Q: What does HSE06 + Boltzmann transport with a constant mean free path give for orthorhombic Al₂Ca₃Ge₂ in Immm, No. 71 (r2SCAN-relaxed structure, a < b < c) (remark: the same calculation in r2SCAN missed its lab check; so anisotropic that a polycrystal's value can lie far from the mean)?
A: The single-band carrier concentration at 295 K from the absolute value of the mean R_H is 2.79 ×10²² cm⁻³ and the 295 K Hall mobility per nm of MFP is 0.591 cm²/(V s).

Task: estimate the r2SCAN + SOC + Boltzmann transport with a constant mean free path result for tetragonal Au₂LaSi₂ in I4/mmm, No. 139 (structure optimized with r2SCAN) (remark: the same calculation in r2SCAN missed its lab check).
Answer: single-band carrier concentration at 295 K from the absolute value of the mean R_H 1.76 ×10²² cm⁻³ and 295 K Hall mobility per nm of MFP 2.03 cm²/(V s)

Task: estimate the r2SCAN + Boltzmann transport with a constant mean free path result for full-Heusler SnPd₂Lu (structure optimized with r2SCAN) (remark: this method missed its lab check).
Answer: single-band carrier concentration at 295 K from the absolute value of the mean R_H 1.82 ×10²² cm⁻³ and 295 K Hall mobility per nm of MFP 2.48 cm²/(V s)

Task: estimate the r2SCAN + Boltzmann transport with a constant mean free path result for orthorhombic Sn₅Rh₃Y₂ in Cmc2₁, No. 36 (structure optimized with r2SCAN, axes chosen so that b > c > a) (remark: this method missed its lab check; so anisotropic that a polycrystal's value can lie far from the mean).
Answer: single-band carrier concentration at 295 K from the absolute value of the mean R_H 0.997 ×10²² cm⁻³ and 295 K Hall mobility per nm of MFP 2.74 cm²/(V s)

Task: estimate the r2SCAN + Boltzmann transport with a constant mean free path result for cubic Cd₃Y in Fm3̄m, No. 225 (structure optimized with r2SCAN) (remark: this method missed its lab check).
Answer: single-band carrier concentration at 295 K from the absolute value of the mean R_H 1.46 ×10²² cm⁻³ and 295 K Hall mobility per nm of MFP 2.77 cm²/(V s)

Q: What does LAK + Boltzmann transport with a constant mean free path give for tetragonal Sn₂Ni₂La in P4/nmm, No. 129 (structure optimized with r2SCAN) (remark: the same calculation in r2SCAN missed its lab check)?
A: The single-band carrier concentration at 295 K from the absolute value of the mean R_H is 6.90 ×10²² cm⁻³ and the 295 K Hall mobility per nm of MFP is 0.685 cm²/(V s).

Q: What does HSE06 + Boltzmann transport with a constant mean free path give for hexagonal SnRhY in P6̄2m, No. 189 (structure optimized with r2SCAN) (remark: the same calculation in r2SCAN missed its lab check; so anisotropic that a polycrystal's value can lie far from the mean)?
A: The single-band carrier concentration at 295 K from the absolute value of the mean R_H is 2.11 ×10²² cm⁻³ and the 295 K Hall mobility per nm of MFP is 1.40 cm²/(V s).

Q: What does r2SCAN + Boltzmann transport with a constant mean free path give for Ni12P5 in I4/m (r2SCAN structure) (remark: this method missed its lab check; the bands' parts of the mean Hall coefficient nearly cancel, so unequal scattering could change even its sign)?
A: The single-band carrier concentration at 295 K from the absolute value of the mean R_H is 16.0 ×10²² cm⁻³ and the 295 K Hall mobility per nm of MFP is 0.255 cm²/(V s).